Simulation summary

harmonic transition-state theory on rev-vdW-DF2 gives the reaction Ru(acac)2(CO)2* → Ru(acac)2(CO)* + CO* on Ru(10-15) (acac: acetylacetonate) (remark: this method missed its lab check on barriers; no saddle, as the path falls straight to the products) a log₁₀ of the forward rate constant kf (s⁻¹) at 200 °C of 11.7, a log₁₀ of the forward rate constant kf (s⁻¹) at 300 °C of 11.9, a log₁₀ of the forward rate constant kf (s⁻¹) at 400 °C of 11.9, a base-10 logarithm of the per-site reverse rate constant in s⁻¹ at 300 °C and unit coverages of -10.2 and a log10 of the reactive uptake coefficient per gas-surface collision at T = 300 °C of 0.0.

harmonic transition-state theory on optB88-vdW//rev-vdW-DF2 gives dissociation of adsorbed Ir(cyclo[CCHCHCHCH]) into Ir* and cyclo[CCHCHCHCH]* on Ir(100) (remark: the same calculation in rev-vdW-DF2 missed its lab check on barriers; an adsorbate's ring lies on the surface, and has nearly left its metal) a log₁₀ of the forward rate constant kf (s⁻¹) at 200 °C of 8.0, a log₁₀ of the forward rate constant kf (s⁻¹) at 300 °C of 8.8 and a log₁₀ of the forward rate constant kf (s⁻¹) at 400 °C of 9.5.

harmonic transition-state theory on optB88-vdW//rev-vdW-DF2 gives SiHCl3(ads) → SiCl3(ads) + H(ads) on the Rh(100) surface (remark: the same calculation in rev-vdW-DF2 missed its lab check on barriers; it probably has a faster way to split; the saddle is mainly another motion than the bond's breaking) a log₁₀ of the forward rate constant kf (s⁻¹) at 200 °C of 10.8, a log₁₀ of the forward rate constant kf (s⁻¹) at 300 °C of 11.0, a log₁₀ of the forward rate constant kf (s⁻¹) at 400 °C of 11.2, a base-10 logarithm of the per-site reverse rate constant in s⁻¹ at 300 °C and unit coverages of -4.4 and a log10 of the reactive uptake coefficient per gas-surface collision at T = 300 °C of -0.1.